alpha-N (Pa-3), at 0.5 GPa by HSE06+D3 (remark: doubtful: the pseudopotential, basis or grid may have caused an error) => volume 19.6 A^3/atom
ordered InGaTe$_{1.5}$S$_{1.5}$ (Cm, #8) by PBE0 => calculated direct band gap 1.597 eV
Ca$_3$Au$_2$Zn$_2$Sb$_4$ (P-3m1, #164), under biaxial strain of -2.4% in the (0001) plane by PET-MAD-S 1.6 (machine-learned potential) => energy relative to the unstrained structure 13.38 meV/atom, avg. in-plane stress (+ = tension) -3.562 GPa
Ga$_6$AlAsSb$_6$ (Imm2, #44) by r2SCAN+D3(BJ)-ATM => hole conductivity effective mass (directional harmonic mean) 0.100 m_0
Mg$_2$ZnSe$_2$Te (Cmc2$_1$, #36) by PBEsol => volume 26.9 A^3/atom
C$_3$H$_3$BrN$_2$O$_3$ (P2$_1$/m, #11), at 4 gigapascals by r2SCAN+D3(BJ) => calculated bandgap energy 2.96 eV
WS$_2$, freestanding sheet, in-plane strain: +1%, biaxial by PBEsol => lowest optical-branch frequency at the BZ center (negative for an imaginary mode) 292.5 1/cm
AuGaTe2 (I-42d) by LDA => heat of formation -0.20 eV per atom